DFT results

formula	space group	system	theory	remark	result
C4I2F6Te	C2/c	-	r2SCAN+D4	doubtful	harmonic average of the effective mass of holes over crystal directions 7.375 m_e
Ca2ZrTiO6	P4/mmm, no. 123	-	r2SCAN	doubtful	harmonic average of the effective mass of holes over crystal directions 1.461 m_e
W2Mo2SSe7	P3m1, no. 156	(0001)-plane biaxial strain: +1.5%	rev-vdW-DF2	-	harmonic average of the effective mass of holes over crystal directions 1.038 m_e; E_strained − E_unstrained 6.018 meV atom⁻¹; mean in-plane stress (negative in compression) 3.213 GPa
Ba2TlNbO6	R-3, no. 148	-0.8% [0001] uniaxial strain	TASK	doubtful	harmonic average of the effective mass of holes over crystal directions 0.703 m_e
Mg2SnSiN4	I-42m, no. 121	P = 3 GPa	r2SCAN	-	harmonic average of the effective mass of holes over crystal directions 1.375 m_e
AlB6N7	R3, no. 146	-	TASK	doubtful	harmonic average of the effective mass of holes over crystal directions 3.024 m_e
BaSr2CdTe4	P2/m, no. 10	-	WC	-	harmonic average of the effective mass of holes over crystal directions 0.251 m_e
HgZn4S2Te3	Cm, no. 8	(001)-plane biaxial strain: -2.25%	r2SCAN	-	harmonic average of the effective mass of holes over crystal directions 0.222 m_e; E_strained − E_unstrained 7.481 meV atom⁻¹; mean in-plane stress (negative in compression) -2.047 GPa
Al2Ti2O7	C2/c	at 12 GPa	PBEsol	-	harmonic average of the effective mass of holes over crystal directions 2.278 m_e
C18H14N2S4	P2_1/c, no. 14	(100)-plane biaxial strain: -0.5%	r2SCAN+D3(BJ)	doubtful	harmonic average of the effective mass of holes over crystal directions 4.332 m_e
Ba2I3Br	P-3m1, no. 164	-	vdW-DF3-opt1	-	harmonic average of the effective mass of holes over crystal directions 0.755 m_e
Cu2CdSiSe2Te2	C2, no. 5	-3% [001] uniaxial strain	r2SCAN	-	harmonic average of the effective mass of holes over crystal directions 0.246 m_e; E_strained − E_unstrained 3.080 meV atom⁻¹; axial stress under uniaxial loading (tensile positive) -1.247 GPa
Sr3Ca5Ni2S12	R32	-2.4% biaxial strain in the (11-20) plane	vdW-DF3-opt2	doubtful: the gap is so narrow that the bands may be inverted	harmonic average of the effective mass of holes over crystal directions 0.607 m_e
Zn6SSe2Te3	Aem2, no. 39	-	PBEsol	-	harmonic average of the effective mass of holes over crystal directions 0.205 m_e; G_VRH 26.69 GPa; Hill Young's modulus EH 69.46 GPa; Γ-point frequency of the computational cell's topmost phonon branch 287.1 cm-1; energy per atom referenced to the Pmm2 atomic arrangement -1.049 meV atom⁻¹; Poisson's ratio (Voigt–Reuss–Hill average) 0.301
PbHOBr	P63mc	-	HSE12	doubtful	harmonic average of the effective mass of holes over crystal directions 1.567 m_e
Pb2CdBeSe4	P3m1	-	MVS	-	harmonic average of the effective mass of holes over crystal directions 0.923 m_e
SiCl3	R-3, no. 148	-	rev-vdW-DF2	-	harmonic average of the effective mass of holes over crystal directions 2.395 m_e
NaSc2AsO6	R3, no. 146	-	HLE17	doubtful	harmonic average of the effective mass of holes over crystal directions 8.553 m_e
Cs3PSeS2	Cc, no. 9	-	PBEsol	doubtful	harmonic average of the effective mass of holes over crystal directions 1.859 m_e
AlN	Fm-3m, no. 225	+1.5% [001] uniaxial strain	r2SCAN	-	harmonic average of the effective mass of holes over crystal directions 0.603 m_e; E_strained − E_unstrained 1.990 meV atom⁻¹; axial stress under uniaxial loading (tensile positive) 5.187 GPa
NaSrHgBi	F-43m	-	PBEsol+D3(BJ)	doubtful	harmonic average of the effective mass of holes over crystal directions 0.247 m_e
Ga2TeS	R3m, no. 160	-2% [1-100] uniaxial strain	HSE06+D3	doubtful	harmonic average of the effective mass of holes over crystal directions 0.263 m_e
Sb2O3	P2_1/m, no. 11	P = 8 GPa	rev-vdW-DF2	doubtful	harmonic average of the effective mass of holes over crystal directions 2.098 m_e
AgCN	R3m, no. 160	-	TASK	-	harmonic average of the effective mass of holes over crystal directions 1.456 m_e
Ge4RuP4	P1, no. 1	-1.5% [100] uniaxial strain	r2SCAN	-	harmonic average of the effective mass of holes over crystal directions 1.077 m_e; E_strained − E_unstrained 2.080 meV atom⁻¹; axial stress under uniaxial loading (tensile positive) -2.327 GPa
CsLiTeBr4Cl2	C2	at 8 GPa	optB88-vdW	doubtful	harmonic average of the effective mass of holes over crystal directions 0.787 m_e
CI4	Fdd2, no. 43	-	PBEsol+D3	doubtful	harmonic average of the effective mass of holes over crystal directions 1.242 m_e
Ca3In3Si2TaO14	P321	on the lattice of Ca3Ga3Si2TaO14	r2SCAN	doubtful	harmonic average of the effective mass of holes over crystal directions 1.279 m_e
PbBi2S4	R-3m, no. 166	-	r2SCAN+rVV10	-	harmonic average of the effective mass of holes over crystal directions 0.658 m_e
Ba2SrCdTe4	Imma, no. 74	Imma ordered phase, 62% dissimilar pairs	PBEsol	-	harmonic average of the effective mass of holes over crystal directions 0.313 m_e; energy per atom referenced to the P2/m atomic arrangement 10.16 meV atom⁻¹
W2MoSe6	P-6m2	+1.5% biaxial strain in the (0001) plane, other dimensions held	rev-vdW-DF2	-	harmonic average of the effective mass of holes over crystal directions 0.924 m_e; E_strained − E_unstrained 6.051 meV atom⁻¹; mean in-plane stress (negative in compression) 3.072 GPa
In4SiO8	C2/m, no. 12	P = 16 GPa	PBEsol	doubtful	harmonic average of the effective mass of holes over crystal directions 4.179 m_e